formula & space group & system & method & remark & result \\
\hline
C$_{2}$HfTa & #123 & - & DFT-LDA & - & density of states within about 0.4 eV of the Fermi level 0.238 states/eV per atom \\
OsO3 & Pm-3m & Cl substituting for O, 1 in 24 & DFT (PBE) & doubtful & density of states within about 0.4 eV of the Fermi level 0.439 states/eV per atom \\
B$_{12}$LaPb & #123 & neutral vacancy on the B sublattice (site 1 of 3), periodic cell with 28 atoms & DFT (PBE) & - & density of states within about 0.4 eV of the Fermi level 0.154 states/eV per atom \\
BInP$_{2}$ & #160 & Zn at the In position, 14.3% Zn doping & PBE+D3(BJ) & - & density of states within about 0.4 eV of the Fermi level 0.121 states/eV per atom \\
Ge$_{6}$Ni$_{5}$Pd$_{3}$Si$_{2}$ & #6 & - & r2SCAN meta-GGA & - & density of states within about 0.4 eV of the Fermi level 0.319 states/eV per atom; energy of mixing from Pd4SiGe3 and Ni4SiGe3 in the P21/m structure 29.32 meV/atom \\
AlGeSr & #187 & - & r2SCAN meta-GGA & - & density of states within about 0.4 eV of the Fermi level 0.379 states/eV per atom \\
IrO$_{5}$W & #38 & Nb at the W position, site fraction 1/4 & DFT (PBE) & - & density of states within about 0.4 eV of the Fermi level 0.262 states/eV per atom \\
Y3Si2I & P-3m1 & P substituting for Si, 1 in 8 & DFT (PBEsol) & - & density of states within about 0.4 eV of the Fermi level 0.296 states/eV per atom \\